Ga₃Rh₂IrFe₃Ti₂Hf in Cm, monoclinic by r2SCAN → average bond length from Rh to its 14 closest atoms 2.773 Å, average bond length from Ir to its 14 closest atoms 2.768 Å